orthorhombic cesium molybdate by r2SCAN+rVV10 => G 11 GPa, Young's modulus 29 GPa
orthorhombic RbMnZnAs$_2$ (#62) by r2SCAN => G 25 GPa, Young's modulus 63 GPa
tetragonal Hg$_{32}$Be$_7$RhSe$_{40}$ (#81) by r2SCAN+rVV10 => G 17 GPa, Young's modulus 46 GPa
Li2BeSiC2 (I-42d) by r2SCAN => G 117 GPa, Young's modulus 279 GPa
cubic ScVOs$_2$ (#225) by r2SCAN => G 119 GPa, Young's modulus 307 GPa
trigonal Y$_{18}$FeMo$_5$O$_{36}$ (#147) by r2SCAN+U => G 61 GPa, Young's modulus 163 GPa
monoclinic Rb$_4$BaSrTh$_2$O$_8$ (#12) by r2SCAN => G 34 GPa, Young's modulus 86 GPa
Pb2WO5 (C2/m) by r2SCAN => G 16 GPa, Young's modulus 42 GPa